When Co2 Pt1 Si6 in Immm, no. 71 (-2.25% biaxial (100) strain at constant perpendicular cell length) is calculated with PBEsol, the near-Fermi-level density of states (DOS, window half-width ≈ 0.2 eV) is 0.265 states/eV per atom, the elastic strain energy is 18.61 meV atom⁻¹ and the mean biaxial stress (tension positive) is -10.28 GPa.
When B2 NiGa (-1% (110) biaxial strain) is calculated with PBE, the near-Fermi-level density of states (DOS, window half-width ≈ 0.2 eV) is 0.420 states/eV per atom and the avg. Fermi velocity v_F is 7.382 10⁵ m/s.
When Au2 Cu2 In3 Sn1 in Pmm2, no. 25 (+1% biaxial (001) strain at constant perpendicular cell length) is calculated with PW91, the near-Fermi-level density of states (DOS, window half-width ≈ 0.2 eV) is 0.341 states/eV per atom.
We ran r²SCAN+rVV10 on N1 Ta1 in P6_3/mmc, no. 194 (-1.5% (0001) biaxial strain) and found that its near-Fermi-level density of states (DOS, window half-width ≈ 0.2 eV) is 0.208 states/eV per atom, its avg. Fermi velocity v_F is 5.479 10⁵ m/s, its elastic strain energy is 12.64 meV atom⁻¹ and its mean biaxial stress (tension positive) is -12.75 GPa.
When C2 Ti1 V1 in R-3m, no. 166 (+2% (11-20) biaxial strain) is calculated with WC, the near-Fermi-level density of states (DOS, window half-width ≈ 0.2 eV) is 0.443 states/eV per atom and the avg. Fermi velocity v_F is 3.873 10⁵ m/s.
We ran LDA on Mo2 Sc1 Ta1 in P2/m, no. 10 (+2% biaxial (001) strain at constant perpendicular cell length) and found that its near-Fermi-level density of states (DOS, window half-width ≈ 0.2 eV) is 1.049 states/eV per atom and its avg. Fermi velocity v_F is 3.866 10⁵ m/s.
When Co1 Mn3 Si4 in R3, no. 146 (uniaxial strain ε = -1% along [0001]) is calculated with vdW-DF-cx, the near-Fermi-level density of states (DOS, window half-width ≈ 0.2 eV) is 0.723 states/eV per atom, the spin polarisation near the Fermi level is -7.11 % and the maximum spin magnetic moment on a single atom is 0.477 μ_B.
When Ba1 Nb2 O6 Pb1 in P4/mmm, no. 123 (same cell size and shape as BaPbTi2O6) is calculated with LDA+U (remark: doubtful), the near-Fermi-level density of states (DOS, window half-width ≈ 0.2 eV) is 0.258 states/eV per atom.
We ran PBEsol on F2 Hf1 N2 V1 in Pm, no. 6 and found that its near-Fermi-level density of states (DOS, window half-width ≈ 0.2 eV) is 0.426 states/eV per atom, its spin polarisation near the Fermi level is 99.92 % and its maximum spin magnetic moment on a single atom is 0.764 μ_B.
When TiCoIrAl in Pmmm is calculated with PBE, the near-Fermi-level density of states (DOS, window half-width ≈ 0.2 eV) is 0.531 states/eV per atom and the avg. Fermi velocity v_F is 3.686 10⁵ m/s.
We ran PBE on Al1 C1 Hf1 Nb1 in P-3m1, no. 164 (under uniaxial strain of +3% in the [0001] direction, other dimensions fixed) and found that its near-Fermi-level density of states (DOS, window half-width ≈ 0.2 eV) is 0.342 states/eV per atom, its elastic strain energy is 11.10 meV atom⁻¹ and its applied uniaxial stress (σ > 0 for tension) is 7.383 GPa.
When Mo1 Re1 S2 Se2 in Cm, no. 8 is calculated with LDA (VWN), the near-Fermi-level density of states (DOS, window half-width ≈ 0.2 eV) is 0.415 states/eV per atom.